compound & system & functional & remark & result \\
\hline
fluorinated monoclinic HfO2(-111), with 18.3 F per nm² & one impact of a neutral 50 eV Ar atom, incident at 75° from the normal, on a line that passes 1.62 Å from F 0.6 Å above the top and 1.93 Å from F 1.8 Å above the top, slab at 0 K & r2SCAN molecular dynamics & one trajectory, not a mean & final kinetic energy Ek of the atoms left behind after a 241 fs simulation 4.98 eV; potential energy change at the end of the simulation (241 fs) 5.90 eV; energy lost to the surrounding solid (modeled as damping) by the end of the simulation at 241 fs 2.32 eV \\
anatase (TiO2) & Ge incorporated on the Ti sublattice (Ge_Ti), net spin 1 μB at charge +1 and 0 μB at charge 0 & HISS & the host also self-traps holes; such values missed their lab check & Franck-Condon photoionization energy for hole release from charge +1 2.88 eV \\
a-InGaZnO (In:Ga:Zn = 1:2:1) & O atom (bonded to 2 In and 1 Zn; 2.93 Å from the defect) at an O vacancy holding one H (charge +1; as H on metal; the missing O was bonded to 2 In, 1 Ga and 1 Zn; nearest metals Zn at 2.0 Å, In at 2.2 Å, In at 2.3 Å, Ga at 2.5 Å and In at 3.3 Å) & DFT-r2SCAN & not checked against measurements; a learned potential made the glass; without the cell's charged background, about 0.2 eV higher per unit of positive charge; with the core hole its sign may differ & O 1s binding energy shift without final-state effects, relative to the O average in the defect-free film -0.52 eV; ΔEB(O 1s, initial state) with respect to the same site in the defect-free cell 0.13 eV \\
4H-SiC & defect pair of Cl incorporated on the C sublattice and P incorporated on the C sublattice (Cl_C–P_C), in its lowest form at each charge & DFT-HSE06 & a charge isn't stable at this strain; not checked against measurements & E_form(ε_biax = -2%) − E_form(ε_biax = 0), (001) plane, q = -1, EF = EV 1302 meV \\
baddeleyite (ZrO2) & Co incorporated on the Zr sublattice (Co_Zr), charge 0, spin 5/2, about C1 symmetry, nucleus: Zr with 7 O at 2.05 to 2.26 Å, 3.8 Å from the atom with the most spin & PBEsol on HSE06 geometries & - & Voronoi atomic spin population ρ 0.013 electrons \\
amorphous ternary oxide containing indium and gallium in a mole ratio of 1 to 2 & In atom (bonded to 6 O at 2.05 to 2.38 Å), defect-free, quenched sample 4 & r2SCAN with semicore states & such values missed their lab check, which had only other elements; a learned potential made the glass & QCC C_Q for In-115 -211 MHz \\
SiO2(101) (α-cristobalite, single SiOH: 4.9 nm⁻²) & O atom (in C2H6O2Sb; bonded to H and Sb; accepting an H bond from O, donating an H bond to O) of the adsorbed product of the step O-Sb(OEt)2* + H2O → O-Sb(OH)(OEt)* + EtOH (earlier: Sb(OEt)3 binds at O-H and loses OEt as EtOH), coverage 0.61 per nm² & r2SCAN on r2SCAN+rVV10 geometries & the product may have lower forms & O Bader charge (ground state) -1.28 e \\
homogeneous gas reaction in which BBr3 and SiCl4 swap ligands to yield BBr2Cl and SiBrCl3 & - & CCSD(T)//ωB97X-D3(BJ) & not checked against measurements; its basis overbinds saddles with such heavy atoms, so the barrier is probably too low & activation enthalpy at 298 K relative to the separated reactants on the singlet surface 137.6 kJ/mol \\
Sn/Ru(0001) (single adatom, B step, triangular microfacet) & - & transition-state theory on r2SCAN+rVV10 with PBEsol's prefactor & this method missed its lab check on barriers; the program warned about an electronic state; the slab's magnetism may be an artefact; the prefactor is assumed, and may be tenfold off & exchange rate per path for step descent at 25 °C 3.2 s⁻¹; exchange rate per path for step descent at 100 °C 700 s⁻¹; exchange rate per path for step descent at 250 °C 330000 s⁻¹; exchange rate per path for step descent at 400 °C 9.9e+06 s⁻¹ \\
bare Ir(111) surface & ordered monolayer of the sulfonic acid C8H18O3S (R-SO3H → RSO3* + ½ H2, R = octyl) & BEEF-vdW on rev-vdW-DF2 geometries & this kind of calculation missed its lab check & grafting density σ with minimum energy per molecule (σ = 3.93, 4.49 or 5.24) 3.93 molecules/nm² \\
adsorbed H2O on Rh(211) with preadsorbed CH2CHCH2 at 2.8 per nm² & 1.07 nm² cell & rev-vdW-DF2 & this method missed its lab check on clean surfaces & adsorption energy ΔE_ads (exothermic negative) -0.45 eV; change in adsorption energy relative to the clean surface (positive = weaker binding) 0.20 eV \\
amorphous Ga-Zn oxide (Ga:Zn = 1:2) & O atom (bonded to 3 Ga; 3.96 Å from the defect) at interstitial H (charge -1; as a hydroxyl; nearest metals Zn at 2.4 Å, Zn at 2.4 Å, Zn at 2.4 Å, Zn at 2.7 Å and Ga at 2.9 Å) & DFT-r2SCAN & not checked against measurements; a learned potential made the glass; it may ionize in a larger cell; metals trap two of the electrons, and in HSE06 such forms are almost never as stable as charge +1; includes a lasting rearrangement of the glass; without the cell's charged background, about 0.2 eV higher per unit of positive charge; with the core hole its sign may differ & O 1s binding energy shift without final-state effects, relative to the O average in the defect-free film 0.34 eV; ΔEB(O 1s, initial state) with respect to the same site in the defect-free cell -0.01 eV \\